HSE06 run on Pd4NiAu (#123) finished: V/N = 14.9 Å3/atom
PBEsol+D3(BJ) run on AgCdI3 (#12) finished: V/N = 30.9 Å3/atom